First-principles data

- Zn₂Fe₃CrO₈ (R3̄m): r2SCAN+U, with HSE06's ε∞ highest vibration at Γ, with the longitudinal shift 670 cm⁻¹, static birefringence 0.312
- FeGeSbO6 (P42nm): r2SCAN+U, with HSE06's ε∞ highest vibration at Γ, with the longitudinal shift 797 cm⁻¹, largest principal refractive index 2.18
- NiAlTeO6 (Pc): r2SCAN+U, with HSE06's ε∞ highest vibration at Γ, with the longitudinal shift 816 cm⁻¹
- Gd3ScO6 (Cmc21): r2SCAN, with HSE06's ε∞ highest vibration at Γ, with the longitudinal shift 684 cm⁻¹, static birefringence 0.38
- CaPrCrO4 (Cmc21): r2SCAN+U, with HSE06's ε∞ highest vibration at Γ, with the longitudinal shift 808 cm⁻¹
- WMoO4 (Cmmm): r2SCAN+U, with HSE06's ε∞ highest vibration at Γ, with the longitudinal shift 772 cm⁻¹, largest principal refractive index 3.05
- NiWO₄ (nickel tungstate) (P2/c): r2SCAN, with HSE06's ε∞ highest vibration at Γ, with the longitudinal shift 895 cm⁻¹, largest principal refractive index 2.32
- Gd₃YO₆ (R3̄): r2SCAN, with HSE06's ε∞ highest vibration at Γ, with the longitudinal shift 614 cm⁻¹, static birefringence 0.25
- Y₂MnFeO₆ (P2₁/c): r2SCAN+U, with HSE06's ε∞ highest vibration at Γ, with the longitudinal shift 690 cm⁻¹
- α-copper(II) orthovanadate (P1̄): r2SCAN+U, with HSE06's ε∞ highest vibration at Γ, with the longitudinal shift 985 cm⁻¹
- Ho3WO7 (C2221): r2SCAN+U, with HSE06's ε∞ highest vibration at Γ, with the longitudinal shift 845 cm⁻¹, largest principal refractive index 2.07
- NbVO₄ (C2/m): r2SCAN+U, with HSE06's ε∞ highest vibration at Γ, with the longitudinal shift 964 cm⁻¹, largest principal refractive index 2.19
- MnWO₄ (manganese tungstate) (P2/c): r2SCAN+U, with HSE06's ε∞ highest vibration at Γ, with the longitudinal shift 887 cm⁻¹, largest principal refractive index 2.25
- Fe₆Ti₄O₁₅ (P1̄): r2SCAN+U, with HSE06's ε∞ highest vibration at Γ, with the longitudinal shift 747 cm⁻¹, largest principal refractive index 2.63
- LTO La₂NiO₄: r2SCAN+U, with HSE06's ε∞ highest vibration at Γ, with the longitudinal shift 691 cm⁻¹
- MgMo₂O₅ (Cmcm): r2SCAN+U, with HSE06's ε∞ highest vibration at Γ, with the longitudinal shift 837 cm⁻¹, static birefringence 0.534